First-principles data

When the aqueous equilibrium [VOCl(OH)(H2O)3]⁺ ⇌ [VO2Cl(H2O)3] + H⁺ is calculated with ωB97M-V/C-PCM//B3LYP-D4 with no outer waters and a literature proton hydration energy (remark: the same calculation in ωB97M-V/SMD missed its lab check), the pKa at 25 °C is -10.5.
We ran r²SCAN ΔSCF on r²SCAN+rVV10 geometries on a Sn atom (in C6H18N3Sn; bonded to 3 N, and to Ru of the surface) of reacted Sn(NMe2)4 (split into C6H18N3Sn (on Al and Ru) and C2H6N (on Al and Ru)) on pristine RuAl (110) facet (adsorption density 1.00 nm⁻²) (remark: its lab check passed, but had no case like this; its calibration, in a metal, may not carry over; other products may be lower) and found that its core-level Sn 3d5/2 binding energy (from the Fermi level, calibrated to one measured line) is 485.31 eV.
We ran r2SCAN meta-GGA on an O atom (bonded to 2 In and 2 Zn; 3.43 Å from the defect) at an O vacancy (charge +2; the missing O was bonded to 2 In and 1 Zn; nearest metals Zn at 2.2 Å, In at 2.3 Å, In at 2.7 Å, Zn at 3.2 Å and In at 3.3 Å) in amorphous InGaZnO_x (In/Ga/Zn molar ratio 5/1/3) (remark: such values missed their lab check; a learned potential made the glass; the sign means little, as η is near 1) and found that its quadrupole coupling C_Q of ¹⁷O is -1.99 MHz and its field-gradient asymmetry η is 0.92.
We ran B2GP-PLYP-D3(BJ)//ωB97X-D3(BJ) on the gas-phase ion-pair formation e⁻ + SbH2(NEtMe) → SbH(NEtMe)⁺ + H⁻ + e⁻ (remark: not checked against measurements) and found that its thermochemical threshold energy at 0 K is 8.56 eV.